| Crystal | Space group | System | Theory | Remark | Result |
|---|---|---|---|---|---|
| Fe2Co2PdNi | Cm, #8 | - | DFT (LDA) | - | energy of formation 0.05 eV/atom |
| LaAuSb2 | P4/nmm, #129 | - | DFT-PBEsol | - | bulk modulus 75 GPa |
| Cd5S4Se | Imm2 | - | HSE06@PBE | - | calculated smallest direct gap 1.789 eV |
| NbZrGe2O8 | P-4m2, #115 | under an applied pressure of 6 GPa | LAK | doubtful | density of states within about 0.4 eV of the Fermi level 0.186 states/eV per atom |
| KSc2CuO4 | C2/m, #12 | - | DFT-PBEsol | - | shortest distance from Sc to its first shell of neighbours 1.986 Å; longest distance from Sc to its first shell of neighbours 2.176 Å |
| CsInS3 | P2_1/c, #14 | - | DFT-PBE | - | mean electron mass 0.61 m_e |
| Cd2ZnF6 | P-3m1, #164 | - | SevenNet-l3i5 (machine-learned potential) | - | shear modulus (Hill average) 18.93 GPa; Young's modulus (Hill average) 53.22 GPa; elastic constant C11 112.8 GPa; elastic constant C12 79.57 GPa; elastic constant C13 85.85 GPa; elastic constant C33 124.6 GPa |
| CrHf4NbN6 | P-3m1 | - | DFT-PBEsol | - | net moment 0.14 μB/atom |
| FeCoNi2 | Pmma, #51 | biaxially strained by -1.6% in the (001) plane | MACE-MPA-0 (machine-learned potential) | - | energy relative to the unstrained cell 6.945 meV/atom; mean in-plane stress, positive in tension -6.361 GPa |
| L10 TiGa | - | +1.2% [001] uniaxial strain | MACE-MPA-0 (machine-learned potential) | - | energy relative to the unstrained cell 0.758 meV/atom; uniaxial stress, positive in tension 1.301 GPa |
| InB2N2P | P3m1, #156 | - | DFT (r2SCAN) | - | mean electron mass 0.23 m_e |
| Ge3Si7 | Imm2 | +1.5% biaxial strain in the (001) plane | DFT (r2SCAN) | - | volume 21.2 Å³/atom |